compound; system; theory; remark; quadrupole coupling C_Q of ⁶⁷Zn [MHz]
amorphous InGaZnO4 with a low mass density of 4.75 g cm⁻³; Zn atom (bonded to 3 O at 1.80 to 1.97 Å), defect-free, melt-quenched sample 6; LAK on r²SCAN geometries; "such values missed their lab check; a learned potential made the glass"; 52.3
amorphous indium-zinc oxide (1:3 In:Zn); Zn atom (bonded to 5 O at 2.01 to 2.15 Å) (the higher in coupling of 2 such), defect-free, melt-quenched sample 2; r²SCAN with semicore states; "such values missed their lab check; a learned potential made the glass"; 27.8